Simulation summary

| compound | symmetry | system | measured | functional | remark | result |
|---|---|---|---|---|---|---|
| monoclinic Os2As2TeSe (001) | P21 | - | - | r2SCAN+rVV10 | may be polar | surface energy per unit area 1.41 J/m² |
| trigonal Zr30BeIn4CBi18 | P31m | - | - | LDA | - | bulk elastic modulus 112 GPa |
| trigonal Ta-Pt-Sn compound TaPt9Sn2 | P-3m1 | - | - | r²SCAN | - | total magnetic moment per atom 0.00 μB/atom |
| monoclinic CsSbSe2 | P21/c | - | - | HSE06 | - | calculated bandgap 2.31 eV |
| CsRbSc6Hf4N12 | P2/m | - | - | GGA-PBEsol | - | bulk elastic modulus 168 GPa |
| NiAs-type BaO | - | - | BaO (cubic, Fm-3m): shear modulus = 36 GPa (single crystal, 298 K, Hill average from single-crystal moduli) | r2SCAN+rVV10 | - | G 31 GPa; Young's modulus of elasticity 82 GPa |
| monoclinic Ag2HgGeSe2S2 | C2 | - | - | r2SCAN+rVV10 | - | ΔEf -0.25 eV per atom |
| orthorhombic Li2SiSe2S | Cmc21 | - | - | r²SCAN | - | G 15 GPa; Young's modulus of elasticity 40 GPa |
| CoIr | Pmma | - | - | r²SCAN | - | volume 12.6 Å³/atom |
| tetragonal RbPb2I5 (rubidium lead iodide) | I4/mcm | - | - | G0W0 from r2SCAN | - | calculated difference between the direct and fundamental G0W0 band gaps without excitonic effects 0.09 eV |
| monoclinic Rb2Cu2TeS (101) | P21/m | - | - | r²SCAN | - | surface energy per unit area 0.19 J/m² |
| TlVO3 | Pbcm | (010) surface, another cut | - | r2SCAN+U+rVV10 | - | surface energy per unit area 0.52 J/m² |